First-principles data

[PBEsol] NiCo₆Fe₂La₃ in R3̄m, No. 166: near-Fermi-level density of states (DOS, window half-width ≈ 0.4 eV) = 1.265 states/eV per atom, spin polarization near E_F = -25.67 %, largest local spin magnetic moment μ_spin = 2.103 μ_B
[rigid-ion Morse (force field)] CoGeO₃ in R32, No. 155: VRH shear modulus G = 90.98 GPa, E_VRH = 234.9 GPa, stiffness matrix element C11 = 310.7 GPa, stiffness matrix element C12 = 133.4 GPa, stiffness matrix element C13 = 100.8 GPa, stiffness matrix element C33 = 395.2 GPa
[PET-OMat-S (machine-learned potential)] Ru2CuNiAl4 in P4mm: lowest optical phonon frequency at Γ (imaginary shown as negative) = 97.79 1/cm
[PBEsol+SOC] Al₃Fe₄Mn in P4/mmm, No. 123, +2% uniaxial strain parallel to [001] (remark: doubtful: the run may have ended in a false, metastable or unconverged electronic or spin state): near-Fermi-level density of states (DOS, window half-width ≈ 0.2 eV) = 1.102 states/eV per atom
[BEEF-vdW] B6P5As in Cm, +1.12% shear strain between [001] and [010]: calculated lowest direct band-gap energy E_dir = 1.472 eV
[PBEsol+SOC] MnLi₂SiSe₄ in I4̄2m, No. 121: net magnetic moment μ = 0.62 μ_B/atom
[PBEsol] WPd8 in I4/mmm: E_f = -0.14 eV atom⁻¹
[LDA] CO₂ in P4₂/mnm, No. 136: lowest optical phonon frequency at Γ (imaginary shown as negative) = 119.7 1/cm
[SevenNet-0 (machine-learned potential)] TiPbGe₂O₇ in C2, No. 5: V/N = 13.4 Å^3/atom
[PET-OMAD-S (machine-learned potential)] AlPtYGe in Cmcm, No. 63, -1.5% (001) biaxial strain: strain-induced change in total energy = 3.058 meV/atom, ⟨σ_∥⟩ (tension positive) = -1.770 GPa
[BLYP] Co₄NiTa in F4̄3m, No. 216, keeping the TaIrCo₄ lattice: near-Fermi-level density of states (DOS, window half-width ≈ 0.2 eV) = 1.757 states/eV per atom, spin polarization near E_F = -67.14 %, largest local spin magnetic moment μ_spin = 1.016 μ_B
[HSE06] Sn₂CuAuPd₄ in Pmmm, No. 47, -4.5% biaxial strain parallel to (001), zero out-of-plane strain: calculated VBM–CBM gap = 0.00 eV
[r²SCAN-L] WRuCo in P63/mmc: V/N = 13.3 Å^3/atom
[DD-PBE0] ordered CaAlSi₀.₅Ge₀.₅O₄F in C2, No. 5: calculated lowest direct band-gap energy E_dir = 8.423 eV
[HSEsol] Ac₂O₃ in P3̄m1, No. 164, -2% (0001) biaxial strain: calculated VBM–CBM gap = 4.76 eV
[PBEsol] SnInCuSe₄ in Imma, No. 74: V/N = 23.7 Å^3/atom
[r²SCAN+D4] B₆NP₅ in Pmm2, No. 25, +3% (001) biaxial strain: average electron effective mass = 0.37 m_0
[mBEEF] Co₃NiNb₂ in R3̄m, No. 166: near-Fermi-level density of states (DOS, window half-width ≈ 0.2 eV) = 1.249 states/eV per atom
[r2SCAN] Mn₂PbCl₆ in P3̄1m, No. 162, -1% uniaxial strain parallel to [0001]: net magnetic moment μ = 1.11 μ_B/atom
[r2SCAN] LaRuSn in P4/nmm: E_f = -0.60 eV atom⁻¹
[PBEsol] InSO₃H in P1̄, No. 2: E_f = -0.99 eV atom⁻¹
[PBEsol] InTi₂N MAX phase, -0.8% uniaxial strain parallel to [11̄00]: near-Fermi-level density of states (DOS, window half-width ≈ 0.2 eV) = 0.542 states/eV per atom, strain-induced change in total energy = 0.584 meV/atom, uniaxial stress (tension positive) = -1.731 GPa
[mTASK] ordered Sn₀.₅Ge₀.₅Bi₂Se₄, 2D sheet, biaxial in-plane strain ε = +2% (remark: doubtful): ionization potential (IP) = 5.85 eV
[BEEF-vdW] AlNbN in P4/nmm, No. 129 (remark: without LO-TO splitting): highest Γ-point phonon frequency = 499 1/cm
[N12-SX] PtSn₃S₈ in P3̄m1, No. 164: calculated lowest direct band-gap energy E_dir = 2.556 eV
[r2SCAN] Ta₂NiGe₂ in C2/m, No. 12: E_f = -0.33 eV atom⁻¹
[PET-OMat-S (machine-learned potential)] L10 FePd in P4/mmm (remark: without LO-TO splitting): highest Γ-point phonon frequency = 255 1/cm
[PET-OMat-S (machine-learned potential)] FeCo4Si2 in R-3m (remark: without LO-TO splitting): highest Γ-point phonon frequency = 371 1/cm
[PBEsol] Mn₂₃Si₆ in Fm3̄m, No. 225, external pressure of 1.5 GPa: bulk modulus = 203 GPa
[HSE06] Mn₄PbSe₂Te₃ in I4̄m2, No. 119: calculated VBM–CBM gap = 1.20 eV
[r2SCAN] Bi4S2SeTe3 in Imm2: near-Fermi-level density of states (DOS, window half-width ≈ 0.2 eV) = 0.367 states/eV per atom
[PBEsol] MoCu2Al in P4/mmm (remark: without LO-TO splitting): highest Γ-point phonon frequency = 308 1/cm